DFT results

* tetragonal TaZr5Ge4 (No. 83), under biaxial strain of +2% in the (001) plane, other dimensions fixed: r²SCAN (remark: doubtful: the k-mesh, or the interpolation on it, may be too coarse) N(E) within ~0.2 eV of E_F 0.656 states/eV per atom
* orthorhombic In3Ti5 (No. 65): r2SCAN+SOC N(E) within ~0.2 eV of E_F 1.098 states/eV per atom
* MnFe2Pb3 (Cmmm): r2SCAN+rVV10 N(E) within ~0.2 eV of E_F 0.494 states/eV per atom, spin polarization near E_F -12.12 %, largest on-site spin moment 3.724 μB
* tetragonal Al4Ni2PtIr (No. 107), -1.5% axial strain in the [110] direction: TM N(E) within ~0.2 eV of E_F 0.444 states/eV per atom
* hexagonal GaMnVC (No. 187): rev-vdW-DF2 N(E) within ~0.2 eV of E_F 0.800 states/eV per atom, spin polarization near E_F 10.79 %, largest on-site spin moment 1.164 μB
* orthorhombic Co5IrMo2 (No. 38): revTPSS N(E) within ~0.2 eV of E_F 0.695 states/eV per atom, spin polarization near E_F 7.62 %, largest on-site spin moment 0.857 μB
* tetragonal W7Nb (No. 123), at a pressure of 8 GPa: PBEsol N(E) within ~0.2 eV of E_F 0.371 states/eV per atom
* trigonal Co3PdPt2 (No. 156): HSE12 N(E) within ~0.2 eV of E_F 0.326 states/eV per atom, spin polarization near E_F -19.81 %, largest on-site spin moment 2.470 μB